Computed values

- W60Si15N25 in the amorphous state, melt-quenched: r2SCAN on PBEsol geometries (remark: a learned potential made the glass) rough share of the projected density of states at the Fermi level (on W) 92 %, rough share of the projected density of states at the Fermi level (on Si) 2 %, rough share of the projected density of states at the Fermi level (on N) 5 %
- W60B15N25 in the amorphous state, melt-quenched: r2SCAN on PBEsol geometries (remark: some light atoms bonded to each other; a learned potential made the glass) rough share of the projected density of states at the Fermi level (on W) 92 %, rough share of the projected density of states at the Fermi level (on B) 3 %, rough share of the projected density of states at the Fermi level (on N) 5 %
- cubic W (wolfram) (Im-3m), randomly distributed substitutional Ge on W sites, 12.0 per 100 lattice sites: r2SCAN on PBEsol geometries rough share of the projected density of states at the Fermi level (on W) 96 %, rough share of the projected density of states at the Fermi level (on Ge) 4 %
- cubic Ir (iridium) (Fm-3m), randomly distributed substitutional Hf on Ir sites, 2.9 per 100 lattice sites: r2SCAN on PBEsol geometries rough share of the projected density of states at the Fermi level (on Ir) 99 %, rough share of the projected density of states at the Fermi level (on Hf) 1 %
- W54B36N10 in the amorphous state, melt-quenched: r2SCAN on PBEsol geometries (remark: some light atoms bonded to each other; a learned potential made the glass) rough share of the projected density of states at the Fermi level (on W) 91 %, rough share of the projected density of states at the Fermi level (on B) 7 %, rough share of the projected density of states at the Fermi level (on N) 2 %
- CuAl2 (I4/mcm), randomly placed Zr atoms on Al sites, 2.9 per 100 lattice sites, or 4% of the Al sites: r2SCAN on PBEsol geometries (remark: many defects may have changed form on relaxing) rough share of the projected density of states at the Fermi level (on Cu) 50 %, rough share of the projected density of states at the Fermi level (on Al) 38 %, rough share of the projected density of states at the Fermi level (on Zr) 12 %
- CoSi2 (Fm-3m), randomly placed Cu atoms on Co sites, 2.9 per 100 lattice sites, or 9% of the Co sites: r2SCAN on PBEsol geometries rough share of the projected density of states at the Fermi level (on Co) 74 %, rough share of the projected density of states at the Fermi level (on Si) 23 %, rough share of the projected density of states at the Fermi level (on Cu) 3 %
- cubic NiAl (nickel monoaluminide) (Pm-3m), randomly distributed substitutional Re on Ni sites, 2.8 per 100 lattice sites, or 6% of the Ni sites: r2SCAN on PBEsol geometries rough share of the projected density of states at the Fermi level (on Ni) 85 %, rough share of the projected density of states at the Fermi level (on Al) 8 %, rough share of the projected density of states at the Fermi level (on Re) 7 %
- orthorhombic TiSi2 (titanium disilicide) (Fddd), randomly distributed substitutional Sn on Si sites, 2.9 per 100 lattice sites, or 4% of the Si sites: r2SCAN on PBEsol geometries rough share of the projected density of states at the Fermi level (on Ti) 81 %, rough share of the projected density of states at the Fermi level (on Si) 16 %, rough share of the projected density of states at the Fermi level (on Sn) 2 %
- Ru65Zr35 in the amorphous state, melt-quenched: r2SCAN on PBEsol geometries (remark: a learned potential made the glass) rough share of the projected density of states at the Fermi level (on Ru) 83 %, rough share of the projected density of states at the Fermi level (on Zr) 17 %
- cubic Al3Sc (scandium trialuminide) (Pm-3m), randomly distributed substitutional Cu on Al sites, 12.0 per 100 lattice sites, or 16% of the Al sites: r2SCAN on PBEsol geometries rough share of the projected density of states at the Fermi level (on Sc) 63 %, rough share of the projected density of states at the Fermi level (on Al) 21 %, rough share of the projected density of states at the Fermi level (on Cu) 16 %
- amorphous Zr3Al, melt-quenched: r2SCAN on PBEsol geometries (remark: a learned potential made the glass) rough share of the projected density of states at the Fermi level (on Zr) 97 %, rough share of the projected density of states at the Fermi level (on Al) 3 %